Computed values

Compound & Space group & Method & Remark & E$_{mix}$ (ref. CoPdNi$_4$ and MnPdNi$_4$, both C2/m) [meV/atom] \\
\hline
Co1 Mn1 Ni8 Pd2 & No. 2 & hybrid DFT (HSE06) & doubtful: it includes the strain energy of another functional's geometry & -13.76 \\